Computed values

Formula & System & Functional & Remark & Result \\
\hline
bare Au(111) substrate & ordered monolayer of the phosphonic acid C18H39O3P (R-PO(OH)2 → RPO3H* + ½ H2, R = octadecyl), molecular coverage 4.58 nm⁻², 1 per periodic cell & rev-vdW-DF2 & this kind of calculation missed its lab check; without the herringbone reconstruction & height of the monolayer's topmost atom above that of the uncoated surface, excluding hydrogen atoms 21.3 Å \\
gas-phase reaction Si(NHtBu)(NMe2)3 → Si(NH2)(NMe2)3 + Me2C=CH2 & - & PBE0-D3(BJ) & not checked against measurements & enthalpy of activation at 298 K (one step) 285.9 kJ mol⁻¹; ΔS^‡ for one step at 298 K, 1 bar 1 J/(mol K) \\